amorphous InGaZnO4 of low density (4.75 g/cm³), O atom (bonded to 1 In and 3 Zn; 3.35 Å from the defect) at interstitial H (charge +1; as a hydroxyl; nearest metals Zn at 2.5 Å, In at 2.6 Å, Zn at 2.6 Å, In at 2.8 Å and In at 3.0 Å) by LAK on r²SCAN geometries (remark: such values missed their lab check; a learned potential made the glass) => C_Q(¹⁷O) -2.79 MHz